{"compound": "tetragonal Mg2Sc2Ir4B(101) surface", "space_group": "#139", "system": "d_slab = 14.0 Å", "method": "DFT (r2SCAN)", "work function φ [eV]": 4.06}
{"compound": "hexagonal Y2CS(11-20) surface", "space_group": "#194", "system": "d_slab = 5.5 Å", "method": "r2SCAN+rVV10", "remark": "doubtful: it includes the strain energy of another functional's geometry", "specific surface energy [J/m2]": 1.92}
{"compound": "tetragonal TiFe2Al5", "space_group": "#139", "method": "MACE-MPA-0 (machine-learned potential)", "remark": "doubtful: it relaxed to a cell whose proportions differ from the given one's by over 8%; without LO-TO splitting", "highest Γ-point phonon frequency [cm-1]": 378}
{"compound": "monoclinic CsKO", "space_group": "#12", "method": "MACE-MPA-0 (machine-learned potential)", "remark": "without LO-TO splitting", "highest Γ-point phonon frequency [cm-1]": 283}
{"compound": "rhombohedral Zr2ZnN(11-20) surface", "space_group": "#166", "system": "d_slab = 8.1 Å", "method": "hybrid DFT (HSE06)", "mean density of states in a window of roughly ±0.2 eV centred on E_F [states/eV per atom]": 0.433}
{"compound": "orthorhombic YCuO3", "space_group": "#57", "system": "Zn_{Cu}, 1/8 substitution", "method": "r2SCAN+rVV10", "remark": "doubtful", "calculated widest DOS gap near the Fermi level E_F [eV]": 0.586}
{"compound": "monoclinic CdClI", "space_group": "#11", "system": "sheet, number of layers: 2", "method": "rVV10", "electron affinity (EA) [eV]": 4.20}
{"compound": "Sc2TiZnN", "space_group": "P4/mmm", "system": "neutral Sc vacancy, 30-atom cell", "method": "hybrid DFT (HSE06)", "mean density of states in a window of roughly ±0.4 eV centred on E_F [states/eV per atom]": 0.427}
{"compound": "rhombohedral Ni2CuAl4(11-20) surface", "space_group": "#160", "system": "d_slab = 6.9 Å", "method": "DFT (r2SCAN)", "work function φ [eV]": 4.29}
{"compound": "Ba2CdP2", "space_group": "Ibam", "method": "PET-OMat-S (machine-learned potential)", "Hill shear modulus [GPa]": 15.33, "isotropic Young's modulus in the Voigt–Reuss–Hill (VRH) scheme [GPa]": 40.76, "highest zone-center phonon frequency of the computed cell [cm-1]": 249.7, "Poisson's ratio from the Hill-averaged bulk and shear moduli": 0.329, "v_L (polycrystal) [km s⁻¹]": 3.559, "shear sound speed (polycrystalline) [km s⁻¹]": 1.796}
{"compound": "tetragonal Pt6PdAl", "space_group": "#123", "method": "MS-B86bl", "mean density of states in a window of roughly ±0.4 eV centred on E_F [states/eV per atom]": 0.888}
{"compound": "Nb2W", "system": "(001) film, about 10 Å thick", "method": "vdW-DF", "work function φ [eV]": 3.13}
{"compound": "monoclinic Sr5Ca2", "space_group": "#15", "method": "DFT (r2SCAN)", "remark": "doubtful: it includes the strain energy of another functional's geometry", "ΔH_f [eV atom⁻¹]": 0.03}
{"compound": "orthorhombic SbAsS3", "space_group": "#62", "system": "Hg_{Sb}, 1/8 substitution", "method": "r2SCAN+D3(BJ)", "remark": "doubtful: the cells may differ in a second way, such as a distortion that only some of them made, so their differences needn't come from the stated change", "a-axis length [Å]": 11.39, "lattice parameter b [Å]": 3.728, "c-axis length [Å]": 11.17, "volume change per atom [%]": 0.679}
{"compound": "tetragonal MgTiTa(110) surface", "space_group": "#129", "system": "d_slab = 6.9 Å", "method": "DFT-PBEsol", "work function φ [eV]": 4.20}
{"compound": "Y2CF2", "system": "(11-20) film, thickness ≈ 7 Å, indices referred to the ordered cell, Lu substituted for the outermost Y", "method": "optB88-vdW", "calculated direct gap E_g,dir [eV]": 1.280}
{"compound": "trigonal Nb2Ru(10-10) surface", "space_group": "#164", "system": "d_slab = 7.8 Å", "method": "AM05", "remark": "doubtful: it includes the strain energy of another functional's geometry", "specific surface energy [J/m2]": 2.97}
{"compound": "tetragonal MgPtIn(110) surface", "space_group": "#107", "system": "d_slab = 14.7 Å", "method": "optB88-vdW", "calculated bandgap energy [eV]": 0.00}
{"compound": "monoclinic CaZnAs(010) surface", "space_group": "#12", "system": "d_slab = 4.2 Å", "method": "hybrid DFT (HSE06)", "ionization potential (IP) [eV]": 3.26}
{"compound": "monoclinic YSc5S6(010) surface", "space_group": "#12", "system": "d_slab = 16.5 Å", "method": "AM05", "remark": "doubtful: it includes the strain energy of another functional's geometry", "specific surface energy [J/m2]": 1.11}
{"compound": "monoclinic YScSi3Ge3", "space_group": "#12", "method": "r2SCAN+SOC", "mean density of states in a window of roughly ±0.4 eV centred on E_F [states/eV per atom]": 0.334}
{"compound": "full-Heusler ScCo2Sn", "system": "Hf_{Sc}, 1/8 substitution", "method": "PBEsol+DMFT", "long-time d-shell moment in the paramagnet (maximum over sites) [μ_B]": 0.484, "max. instantaneous d moment [μ_B]": 1.423}
{"compound": "hexagonal ZrMn6AlSn5", "space_group": "#187", "system": "In_{Sn} (site 3 of 4), 1/15 substitution", "method": "BEEF-vdW", "remark": "doubtful", "total spin magnetic moment of the cell [μ_B]": 36.79}
{"compound": "tetragonal Ta3Ni4", "space_group": "#139", "method": "DFT-PBEsol", "calculated bandgap energy [eV]": 0.00}